First-principles data

According to HSE06, cobalt(II) oxide (space group F-43m) (spins tetrahedral) (remark: doubtful: the result may owe much to the strain of another method's geometry) has an energy relative to the parallel start of -160.0 meV per Co atom. According to LDA, Na2CoSe2 (space group Ibam) (spins 120° spiral) (remark: doubtful) has an energy relative to the parallel start of 3.079 meV per Co atom. According to r²SCAN, Ru3Ir3Co (space group Cm) (spins 120° spiral) (remark: doubtful) has an energy relative to the parallel start of 220.1 meV per Co atom.